First-principles data

According to BEEF-vdW, Cd3BeTe2Se2 (space group No. 35) (remark: doubtful) has a direction-averaged hole mass mh (harmonic mean) of 0.646 m_e.

According to HSE06+D3(BJ), As2SSe2 (space group No. 12) has a direction-averaged hole mass mh (harmonic mean) of 0.387 m_e, a G_Hill of 29.06 GPa, an E_Hill of 67.82 GPa and a ν_VRH of 0.167.

At the r²SCAN level, rubidium lithium magnesium oxide (RbLiMgO2) (space group No. 12) (remark: doubtful) shows a direction-averaged hole mass mh (harmonic mean) of 3.336 m_e.

At the GLLB-SC level, Pt3TiZr2GeSi2 (space group No. 44) shows a direction-averaged hole mass mh (harmonic mean) of 0.515 m_e.

According to r2SCAN-L, K2BaMoWO8 (space group R3m) (remark: doubtful) has a direction-averaged hole mass mh (harmonic mean) of 4.073 m_e.

At the GGA-PBEsol level, ThAgLiTl2O4 (space group No. 8) shows a direction-averaged hole mass mh (harmonic mean) of 0.691 m_e, a G_Hill of 14.03 GPa, an E_Hill of 37.21 GPa, a ν_VRH of 0.327 and a longitudinal sound velocity vl (polycrystalline) of 2.610 km s⁻¹.

At the DFT-LDA level, InKC2O6 (space group No. 148) shows a direction-averaged hole mass mh (harmonic mean) of 2.901 m_e.

According to r²SCAN, Bi3SbNb4O16 (space group No. 1) (remark: doubtful) has a direction-averaged hole mass mh (harmonic mean) of 2.031 m_e.

At the GGA-PBEsol level, CaB2SiO6 (space group No. 148) (remark: doubtful) shows a direction-averaged hole mass mh (harmonic mean) of 2.850 m_e.

According to DFT-LDA, lithium sodium indium iodide (Li2NaInI4) (space group No. 10) has a direction-averaged hole mass mh (harmonic mean) of 0.717 m_e.

According to LAK, RbKO (space group F-43m) (remark: doubtful) has a direction-averaged hole mass mh (harmonic mean) of 3.748 m_e.

At the GGA-PBEsol level, magnesium zinc selenide (MgZnSe2) (space group No. 156) shows a direction-averaged hole mass mh (harmonic mean) of 0.343 m_e, a G_Hill of 18.99 GPa, an E_Hill of 51.12 GPa, a ΔE relative to P-4m2 of 2.98 meV/atom and a ν_VRH of 0.346.

According to r²SCAN, GaB3Sb3As (space group No. 25) has a direction-averaged hole mass mh (harmonic mean) of 0.179 m_e.

At the GGA-PBEsol level, lithium lanthanum tin oxide (LiLaSn2O6) (space group No. 146) shows a direction-averaged hole mass mh (harmonic mean) of 1.998 m_e, a G_Hill of 63.98 GPa, an E_Hill of 165.5 GPa, a C11 of 227.1 GPa and a C12 of 96.42 GPa.

At the AM05 level, Zn2Cd2S3Se (space group No. 6) shows a direction-averaged hole mass mh (harmonic mean) of 0.343 m_e.

At the r²SCAN level, AgCuBeSiS4 (space group No. 82) shows a direction-averaged hole mass mh (harmonic mean) of 0.614 m_e, an ω_max(Γ) of the simulation cell of 566.4 cm⁻¹ and an energy relative to the composition-weighted average of BeCu2SiS4 and BeAg2SiS4 in their I-42m forms of 24.46 meV/atom.

According to r²SCAN, RbCsHOBr (space group No. 8) (remark: doubtful) has a direction-averaged hole mass mh (harmonic mean) of 2.757 m_e.

At the vdW-DF-C09 level, Sc2MgGeO6 (space group No. 146) (remark: doubtful) shows a direction-averaged hole mass mh (harmonic mean) of 2.323 m_e.

According to r²SCAN, Sr6S5Te (space group No. 12) has a direction-averaged hole mass mh (harmonic mean) of 0.564 m_e.

According to GGA-PBEsol, Cs6OTe2 (space group No. 164) (remark: doubtful: two programs disagree under PBEsol) has a direction-averaged hole mass mh (harmonic mean) of 1.159 m_e.

According to r2SCAN+D3(BJ)-ATM, Ga2MgSe2STe (space group No. 1) (remark: doubtful) has a direction-averaged hole mass mh (harmonic mean) of 0.497 m_e.

At the r2SCAN-L level, Al5As2Sb3 (space group R3m) shows a direction-averaged hole mass mh (harmonic mean) of 0.242 m_e.

According to r²SCAN, Ga2In5P3As4 (space group No. 160) (remark: doubtful: the gap is so narrow that the bands may be inverted) has a direction-averaged hole mass mh (harmonic mean) of 0.112 m_e.

At the r²SCAN level, GaAlAgLiS4 (space group No. 82) (remark: doubtful) shows a direction-averaged hole mass mh (harmonic mean) of 1.265 m_e.

At the vdW-DF-cx level, Zn3Pb2Se3Te2 (space group No. 160) shows a direction-averaged hole mass mh (harmonic mean) of 0.351 m_e.

At the DFT-LDA level, In2Ga3P4Sb (space group No. 8) shows a direction-averaged hole mass mh (harmonic mean) of 0.095 m_e.

At the TM level, La3Cs3Te5S (space group No. 8) shows a direction-averaged hole mass mh (harmonic mean) of 0.798 m_e and an energy relative to the composition-weighted average of CsLaTe2 and CsLaS2 in their R3m forms of 9.308 meV/atom.

According to GGA-PBEsol, GaCuSTe (space group No. 24) (remark: doubtful: the gap is so narrow that the bands may be inverted) has a direction-averaged hole mass mh (harmonic mean) of 0.123 m_e.

According to DFT-LDA, CsFrAt2 (space group No. 123) (remark: doubtful) has a direction-averaged hole mass mh (harmonic mean) of 0.834 m_e.

At the AK13 level, zirconium lead oxide (Zr3PbO8) (space group No. 121) (remark: doubtful) shows a direction-averaged hole mass mh (harmonic mean) of 3.966 m_e.

At the DFT-LDA level, calcium tin telluride (CaSnTe2) (space group No. 123) (remark: doubtful: the gap is so narrow that the bands may be inverted) shows a direction-averaged hole mass mh (harmonic mean) of 0.034 m_e.

According to optB88-vdW, gold vanadium oxide (AuVO3) (space group No. 8) has a direction-averaged hole mass mh (harmonic mean) of 1.006 m_e.